First-principles data

Within r2SCAN, PtZn$_2$ (#62) is found to have a bare conduction-electron plasma energy E$_p$ of 6.15 eV, a minimum unscreened plasma energy over polarizations of 4.44 eV, an energy of the lowest-lying plasmon of 14.90 eV, a plasmonic figure of merit −ε′/ε″ at 633 nm of 0.94, a solar-weighted absorptance of an optically thick sample of 31 % and a visible light transmission (VLT) through a 10 nm film of 31 %.
C14 Laves phase KNa$_2$ was studied in r2SCAN, where its bare conduction-electron plasma energy E$_p$ equals 4.01 eV, its energy of the lowest-lying plasmon equals 4.96 eV, its plasmonic figure of merit −ε′/ε″ at 633 nm equals 7.6, its solar-weighted absorptance of an optically thick sample equals 9 %, its visible light transmission (VLT) through a 10 nm film equals 86 % and its width of the hyperbolic region equals 0.00 eV.
Fe$_8$Co (#139) was studied in r2SCAN, where its bare conduction-electron plasma energy E$_p$ equals 6.19 eV, its minimum unscreened plasma energy over polarizations equals 6.06 eV, its energy of the lowest-lying plasmon equals 7.02 eV, its plasmonic figure of merit −ε′/ε″ at 633 nm equals 0.05, its solar-weighted absorptance of an optically thick sample equals 39 % and its visible light transmission (VLT) through a 10 nm film equals 24 %.
SrPdPtP (#44) was studied in r2SCAN, where its bare conduction-electron plasma energy E$_p$ equals 4.40 eV, its minimum unscreened plasma energy over polarizations equals 2.38 eV, its energy of the lowest-lying plasmon equals 13.27 eV, its solar-weighted absorptance of an optically thick sample equals 50 %, its visible light transmission (VLT) through a 10 nm film equals 36 % and its width of the hyperbolic region equals 0.00 eV.
Within r2SCAN+rVV10, LaYSb$_2$ (#166) is found to have a bare conduction-electron plasma energy E$_p$ of 1.62 eV, an energy of the lowest-lying plasmon of 14.27 eV, a solar-weighted absorptance of an optically thick sample of 60 %, a visible light transmission (VLT) through a 10 nm film of 37 %, a width of the hyperbolic region of 0.00 eV and an avg. Im ε$_{inter}$ for λ from 800 to 2500 nm of 9.9.
Within r2SCAN, CaPd2AsP (I4/mmm) is found to have a bare conduction-electron plasma energy E$_p$ of 3.64 eV, a minimum unscreened plasma energy over polarizations of 3.21 eV, an energy of the lowest-lying plasmon of 14.90 eV, a plasmonic figure of merit −ε′/ε″ at 633 nm of 0.49, a solar-weighted absorptance of an optically thick sample of 41 % and a visible light transmission (VLT) through a 10 nm film of 41 %.
Within r2SCAN, TiNi2Pt (Cmcm) is found to have a bare conduction-electron plasma energy E$_p$ of 2.22 eV, a minimum unscreened plasma energy over polarizations of 1.89 eV, an energy of the lowest-lying plasmon of 12.01 eV, a solar-weighted absorptance of an optically thick sample of 37 %, a visible light transmission (VLT) through a 10 nm film of 10 % and a width of the hyperbolic region of 0.00 eV.
Within r2SCAN, YbGa4 (C2/m) is found to have a bare conduction-electron plasma energy E$_p$ of 3.52 eV, a minimum unscreened plasma energy over polarizations of 2.38 eV, an energy of the lowest-lying plasmon of 13.64 eV, a solar-weighted absorptance of an optically thick sample of 36 %, a visible light transmission (VLT) through a 10 nm film of 15 % and a width of the hyperbolic region of 0.00 eV.
TaCrB4 (P6/mmm) was studied in r2SCAN, where its bare conduction-electron plasma energy E$_p$ equals 3.70 eV, its minimum unscreened plasma energy over polarizations equals 3.28 eV, its energy of the lowest-lying plasmon equals 23.96 eV, its plasmonic figure of merit −ε′/ε″ at 633 nm equals 0.22, its solar-weighted absorptance of an optically thick sample equals 40 % and its visible light transmission (VLT) through a 10 nm film equals 23 %.
Mg6PtZn5 (P2/m) was studied in r2SCAN, where its bare conduction-electron plasma energy E$_p$ equals 6.59 eV, its minimum unscreened plasma energy over polarizations equals 5.70 eV, its energy of the lowest-lying plasmon equals 12.35 eV, its plasmonic figure of merit −ε′/ε″ at 633 nm equals 1.9, its solar-weighted absorptance of an optically thick sample equals 16 % and its visible light transmission (VLT) through a 10 nm film equals 21 %.
WC-type MoC was studied in r2SCAN, where its bare conduction-electron plasma energy E$_p$ equals 4.17 eV, its minimum unscreened plasma energy over polarizations equals 3.76 eV, its energy of the lowest-lying plasmon equals 14.92 eV, its solar-weighted absorptance of an optically thick sample equals 52 %, its visible light transmission (VLT) through a 10 nm film equals 20 % and its width of the hyperbolic region equals 0.02 eV.
Within r2SCAN, Ti$_2$GeSi$_3$ (#59) is found to have a bare conduction-electron plasma energy E$_p$ of 3.00 eV, a minimum unscreened plasma energy over polarizations of 1.98 eV, an energy of the lowest-lying plasmon of 19.03 eV, a solar-weighted absorptance of an optically thick sample of 47 %, a visible light transmission (VLT) through a 10 nm film of 19 % and a width of the hyperbolic region of 0.00 eV.